First-principles data

With r2SCAN + spin-orbit coupling + Boltzmann transport with a constant relaxation time, we obtain for L12 TiPd3 (relaxed using the r2SCAN functional) (remark: the same calculation in r2SCAN missed its lab check on Hall coefficients for a constant mean free path; the mean Hall coefficient's sign depends on the scattering that is assumed) a weak-field ordinary Hall coefficient at 295 K of 15.7 ×10⁻¹⁰ m³/C.

Calculations on a free pair of neutral phosphorus and mercury atoms (lowest-lying state found, unrestricted orbitals) with scalar-relativistic r2SCAN yield a difference between the numbers of majority- and minority-spin electrons at 0.25 Å of 1, a difference between the numbers of majority- and minority-spin electrons at 0.3 Å of 1, a difference between the numbers of majority- and minority-spin electrons at 0.35 Å of 1, a difference between the numbers of majority- and minority-spin electrons at 0.4 Å of 1, a difference between the numbers of majority- and minority-spin electrons at 0.45 Å of 1 and a difference between the numbers of majority- and minority-spin electrons at 0.5 Å of 1.

With ωB97M-V/SMD//B3LYP-D4, we obtain for aqueous-phase Ga–As bond scission in the GaAs cluster model Ga(OH)2(H2O)-AsH2 by CH3COOH (3 additional explicit waters, etchant concentration 1 mol/L, via initial coordination of the entering group to the metal) (remark: this method missed its lab check; includes the metal's uptake of water; the metal may hold too few waters) a ΔG_RC relative to isolated reactants (T = 25 °C) of -5.5 kJ mol⁻¹, a Gibbs energy of the first transition state relative to the separated reactants (3 H transfers, 25 °C) of 88.9 kJ/mol, a Gibbs energy of the first intermediate relative to the separated reactants (with the bond whole and no new group other than water on the metal, 25 °C) of 28.5 kJ/mol, a free energy of the Ga–O bond-forming/H-transfer transition state TS2 at 25 °C relative to the reactants at infinite separation of 30.1 kJ mol⁻¹, a G(INT2) − G(separated reactants) at 25 °C (bond intact, new non-aqua ligand on the metal) of 9.1 kJ mol⁻¹ and a ΔG_PC relative to isolated reactants (T = 25 °C) of -3.4 kJ mol⁻¹.

With r2SCAN+rVV10//rev-vdW-DF2, we obtain for CH3NC(ads) on RuAl(100) with Al termination (remark: the same calculation in rev-vdW-DF2 missed its lab check) a formation energy E_f with respect to gaseous CH4, NH3 and H2 of 3.30 eV.

With r2SCAN ΔSCF on r2SCAN+rVV10 geometries, we obtain for a C atom (in CO; bonded to O, and to C and Si of the surface) of reacted CO (turned into C2H3O (with CH3 from the slab, on Si)) on CH3-terminated α-cristobalite SiO2(101) (4.9 Si-CH3/nm²) (surface coverage 0.61 nm⁻²) (remark: its lab check passed, but had no case like this; other products may be lower; less sure, as electrons probably drifted into a level that the hole pulls down) a C 1s core-electron binding energy (CEBE) from the adsorbate-free substrate's vacuum level on a scale anchored to one measured line of 291.86 eV.

Calculations on interstitial Mg in α-GeTe [R3m] with hybrid DFT (HSE06) yield a d_NN(Mg–Te) at q = +2 of 2.76 Å and a d_NN(Mg–Te) at q = 0 of 2.73 Å.

With r2SCAN on HSE06 geometries, we obtain for Al_Si–V_C in 4H-SiC (4H polytype, charge 0, spin 1/2, on the hexagonal site of C and the quasi-cubic site of Si, about Cs symmetry, nucleus: Si with 3 C at 1.87 to 1.88 Å, with the most spin) (remark: the isotropic part lacks core polarization) an isotropic HFCC of ²⁹Si of -383 MHz and an anisotropic ²⁹Si hyperfine constant b (A∥ = a + 2b) of -49.2 MHz.

Calculations on the Σ5 (001) twist grain boundary in CsCl-type IrAl with DFT (r2SCAN) (remark: a lower structure may exist) yield a largest cavity radius, center to nearest nucleus of 2.10 Å.